Calculated properties

[r2SCAN meta-GGA] AuAg3In2 (P3m1), Mg substitutional on Ag (site 4 of 6), 1 in 24: substitution energy = -0.34 eV
[r2SCAN meta-GGA] Mg2CdZn2S5 (I-4m2), Sb substitutional on S (next to 2 Cd and 2 Mg), 1 in 25: total spin moment ms of the cell = 1 μ_B, largest local magnetic moment (spin contribution) = 0.312 μ_B
[r²SCAN+D3(BJ)-ATM] SrCuZn2Ga (Imm2): average volume per atom = 19.1 Å3/atom
[MACE-MPA-0 (machine-learned potential)] (111)-oriented Cs2ThCl6 surface (Fm-3m), 12.3 Å film: surface energy per unit area = 0.05 J m-2